Simulation summary

| crystal | space group | case | functional | result |
|---|---|---|---|---|
| Ba3P14 | P21/c, monoclinic | - | r2SCAN meta-GGA | calculated band gap 2.00 eV |
| perovskite SnBaO3 | - | (110) facet | r2SCAN meta-GGA | surface energy 1.44 J/m² |
| Ga2Na2GeS6 | Fdd2, orthorhombic | - | strained cells' levels (r2SCAN, without spin-orbit coupling) | electrons' deformation potential 1.2 eV |
| Ta3BiO9 | P21/m, monoclinic | - | r2SCAN meta-GGA | calculated least direct gap 3.42 eV |
| Ruddlesden–Popper Ti3Sr4O10 | - | - | HSE06 hybrid DFT | calculated least direct gap 3.71 eV |
| CdCsI3 | P63/mmc, hexagonal | - | r2SCAN+rVV10 | magnetic moment 0.00 μB per atom |
| Zn5Te4Se | R3m, rhombohedral | - | r2SCAN meta-GGA | density 5.55 g/cm³; energy above competing phases 18 meV/atom; cohesive energy 2.50 eV/atom |
| TiNa4O4 | P-1, triclinic | - | r2SCAN meta-GGA | volume 13.9 Å³ per atom |
| Zr3C2Bi | P63/mmc, hexagonal | - | r2SCAN+rVV10 | volume 16.7 Å³ per atom |
| Cu4Zr3Si2 | P-62m, hexagonal | - | r2SCAN meta-GGA | width of the hyperbolic range of photon energy 0.00 eV; chroma C* 1; lightness L* 78; redness a* -1; yellowness b* 0.0; least plasma energy over polarisations 2.01 eV |
| GaFe8 | I4/mmm, tetragonal | - | r2SCAN meta-GGA | density 7.97 g/cm³; energy above competing phases 18 meV/atom; cohesive energy 4.50 eV/atom; states at Fermi level 0.54 per eV per atom |
| SnBe2SiP4 | I-4, tetragonal | - | perturbation theory (r2SCAN) | electronic permittivity, as AMSET was given it 9.3 |
| Mo2Mg4O9 | C2/c, monoclinic | - | HSE06 hybrid DFT | electronic permittivity 4.04; lowest optical vibration at Γ 84 cm⁻¹; highest vibration at Γ, with the longitudinal shift 863 cm⁻¹ |
| GaVTiC | P-3m1, trigonal | - | r2SCAN meta-GGA | density 5.92 g/cm³; energy above competing phases 9 meV/atom; cohesive energy 5.66 eV/atom; states at Fermi level 0.34 per eV per atom |
| Zr2SrBaO6 | P4/mmm, tetragonal | (100) facet | r2SCAN meta-GGA | surface energy 1.17 J/m² |
| AuGeTe | Pmn21 | - | r2SCAN+rVV10 | volume 25.7 Å³ per atom |